When orthorhombic TiNiSi (space group Pnma, no. 62) (under +1.2% shear between [010] and [001]) is calculated with DFT (r2SCAN), the mean distance to the nearest neighbour is 2.378 Å, the shortest distance from Ti to its first shell of neighbours is 2.569 Å and the longest distance from Ti to its first shell of neighbours is 2.899 Å.
When K3MnCl5 (space group I4/mcm, no. 140) is calculated with HISS, the elastic constant C33 is 23.62 GPa, the elastic constant C44 is 9.57 GPa, the largest spin moment on one atom is 4.497 μB, the Poisson's ratio (Hill average) is 0.272, the longitudinal speed of sound in a polycrystal is 3.286 km/s and the transverse speed of sound in a polycrystal is 1.840 km/s.
When ZrS (zirconium monosulfide) (space group P4/nmm, no. 129) (-2% strain applied along the [100] axis) is calculated with LAK, the density of states within about 0.2 eV of the Fermi level is 0.613 states/eV per atom and the mean Fermi velocity is 4.671 10⁵ m/s.
We ran DFT-PBEsol on GaN4 (space group C2/m, no. 12) and found that its bulk modulus is 136 GPa.